{"compound": "Pu1 Ru1", "space_group": "Pm-3m", "system": "+2.4% uniaxial strain along [110]", "experimental value": "unstrained Pu1 Ru1 (CsCl type, Pm-3m): density = 14.87 g/cm³ (from X-ray cell)", "method": "GGA-PBEsol", "remark": "doubtful", "density [g/cm³]": 15.63, "mean distance to the nearest neighbour [Å]": 2.858, "shortest distance from Pu to its first shell of neighbours [Å]": 2.858, "longest distance from Pu to its first shell of neighbours [Å]": 2.898, "mean transverse strain [%]": -1.166}
{"compound": "N2 O1 Ti2", "space_group": "C2/m", "method": "r2SCAN meta-GGA", "density [g/cm³]": 4.684, "mean distance to the nearest neighbour [Å]": 1.989, "lattice constant a [Å]": 13.15, "lattice constant b [Å]": 3.022, "lattice constant c [Å]": 7.610, "β of the conventional cell [°]": 100.6}
{"compound": "Au2 Sc3 Sn2 Zn2", "space_group": "Cm", "method": "GGA-PBEsol", "volume [Å³ per atom]": 19.1}
{"compound": "Al2 Ga1 Mn1", "space_group": "I4/mmm", "method": "DFT-LDA", "density of states within about 0.2 eV of the Fermi level [states/eV per atom]": 0.441, "mean Fermi velocity [10⁵ m/s]": 3.455, "spin polarisation near the Fermi level [%]": -12.06, "shear modulus (Hill average) [GPa]": 77.81, "Young's modulus (Hill average) [GPa]": 195.6, "elastic constant C11 [GPa]": 217.3}
{"compound": "Ta2VSnSe8", "space_group": "P3m1", "method": "DFT-LDA", "net magnetic moment [μB per atom]": 0.09}
{"compound": "As2 Ba3 In2 P2", "space_group": "Cm", "system": "+1.5% biaxial strain in the (001) plane", "method": "GGA-PBEsol", "remark": "doubtful: it relaxed to a cell whose proportions differ from the given one's by over 8%", "energy relative to the unstrained cell [meV/atom]": 2.858, "mean in-plane stress, positive in tension [GPa]": 1.059}
{"compound": "LuCoPb", "space_group": "P63/mmc", "method": "r2SCAN meta-GGA", "density of states within about 0.2 eV of the Fermi level [states/eV per atom]": 0.636}
{"compound": "Mg2Sc2Au", "space_group": "I4/mmm", "method": "HSE06 hybrid DFT", "theoretical band gap [eV]": 0.00}
{"compound": "C2 Hf3 N2 Ta1", "space_group": "R-3m", "method": "BEEF-vdW", "remark": "doubtful: it includes the strain energy of another functional's geometry", "formation energy [eV per atom]": -1.29}
{"compound": "In1 Ni2 Pd1", "space_group": "P4/mmm", "system": "+2% biaxial strain in the (001) plane, other dimensions held", "method": "CHGNet 0.3.0 (machine-learned potential)", "energy relative to the unstrained cell [meV/atom]": 12.22, "mean in-plane stress, positive in tension [GPa]": 6.584}
{"compound": "PbSb2O6-type nickel antimonate", "system": "at 3 GPa", "method": "r2SCAN meta-GGA", "net magnetic moment [μB per atom]": 0.22}
{"compound": "Cr2 Ge1 Mn1 S6", "space_group": "R3", "system": "R3 order with 25% unlike pairs", "method": "r²SCAN-L", "net magnetic moment [μB per atom]": 0.98}
{"compound": "LiCa2AgCl6", "space_group": "R3", "system": "at 0.5 GPa", "method": "N12", "remark": "doubtful", "hole mass (harmonic mean over directions) [m_e]": 3.582}
{"compound": "ordered Sr2InZn3Sn1.5Ge2.5", "space_group": "Fmm2", "system": "-1.5% biaxial strain in the (001) plane", "method": "PET-OMat-S (machine-learned potential)", "volume [Å³ per atom]": 23.7}
{"compound": "PtPdCo3", "space_group": "Imm2", "method": "GGA-PBEsol", "density of states within about 0.2 eV of the Fermi level [states/eV per atom]": 0.956, "spin polarisation near the Fermi level [%]": -64.82, "largest spin moment on one atom [μB]": 1.875}
{"compound": "Ge4 Mn1 Rh2", "space_group": "P4/mmm", "method": "SevenNet-l3i5 (machine-learned potential)", "bulk modulus [GPa]": 91}
{"compound": "In2 Mg1 N4 Si1", "space_group": "I-42m", "method": "GGA-PBEsol", "bulk modulus [GPa]": 154}
{"compound": "Hg1 Pb2 Te5 Zn2", "space_group": "R3m", "method": "r2SCAN meta-GGA", "formation energy [eV per atom]": -0.35}
{"compound": "Hf2 Ni1 Si4 Ti1", "space_group": "Pmm2", "method": "DFT-LDA", "density of states within about 0.2 eV of the Fermi level [states/eV per atom]": 0.471}
{"compound": "Au2 K2 Te4 Zr1", "space_group": "C2", "method": "PET-MAD-S 1.6 (machine-learned potential)", "highest zone-centre vibration of the computed cell [cm⁻¹]": 241.1, "energy relative to the C222 order with 100% unlike pairs [meV/atom]": 91.25}
{"compound": "Au1 S6 Sc1 Sr2", "space_group": "Fm-3m", "method": "GGA-PBEsol", "formation energy [eV per atom]": -1.02}
{"compound": "Br6 Rb1 Ta1", "space_group": "R-3m", "method": "GGA-PBEsol", "shear modulus (Hill average) [GPa]": 3.10, "Young's modulus (Hill average) [GPa]": 8.35, "elastic constant C11 [GPa]": 9.24, "elastic constant C12 [GPa]": 7.09, "elastic constant C13 [GPa]": 7.61}
{"compound": "InB2NSb2", "space_group": "P3m1", "system": "on the lattice of GaB2NSb2", "method": "r2SCAN meta-GGA", "mean distance to the nearest neighbour [Å]": 1.971, "mean distance from the In site to its 3 nearest neighbours [Å]": 2.178}
{"compound": "Ac2O3 (actinium oxide)", "space_group": "P-3m1", "method": "OFR2", "theoretical band gap [eV]": 3.68}
{"compound": "As2 O2 Se3 Sr2", "space_group": "C2/m", "system": "on the lattice of Sr2Sb2O2Se3", "method": "HSE06 hybrid DFT", "theoretical band gap [eV]": 1.28}
{"compound": "LuAlTa2N4O2", "space_group": "Fmm2", "method": "r²SCAN+rVV10", "onset of strong absorption (10 per μm) [eV]": 2.277, "reflectance at 589 nm [%]": 28.48, "refractive index at 589 nm": 3.237, "extinction coefficient at 589 nm": 0.390, "refractive index at 193 nm": 1.982, "extinction coefficient at 193 nm": 1.622}
{"compound": "Pd2Pb", "space_group": "P63/mmc", "system": "-2% biaxial strain in the (0001) plane", "method": "r2SCAN meta-GGA", "theoretical band gap [eV]": 0.00}
{"compound": "LiHTe", "space_group": "Pmc21", "system": "+2.25% biaxial strain in the (100) plane", "method": "GGA-PBEsol", "longest distance from Li to its first shell of neighbours [Å]": 2.822, "strain normal to the (100) plane [%]": -2.193}
{"compound": "HfW4Se10", "space_group": "P-3m1", "method": "r²SCAN+rVV10", "formation energy [eV per atom]": -0.52}
{"compound": "Ag2 P2 S7", "space_group": "C2/m", "method": "BEEF-vdW", "density of states within about 0.4 eV of the Fermi level [states/eV per atom]": 0.572}
{"compound": "Ge3 Mg1 S2 Se2", "space_group": "R-3m", "method": "DFT-LDA", "remark": "doubtful", "mean electron effective mass [electron masses]": 0.17}
{"compound": "Au4 Lu1 O8 Y1", "space_group": "I-4", "method": "r2SCAN meta-GGA", "density [g/cm³]": 11.01, "mean distance to the nearest neighbour [Å]": 2.126, "lattice constant a [Å]": 5.960, "lattice constant c [Å]": 10.02, "mean distance from the Au site to its 4 nearest neighbours [Å]": 2.093}